DFT results

Crystal  Space group  System  Method  Remark  Surface formation energy [J/m²]
tetragonal MgAgCu  P4/nmm  (100) facet, thickness t = 7.6 Å  PET-MAD-S 1.6 (machine-learned potential)  -  1.3
rhombohedral Y3C2  R-3m  (11-20) facet, thickness t = 3.6 Å  vdW-DF3-opt2  doubtful: it includes the strain energy of another functional's geometry  1.3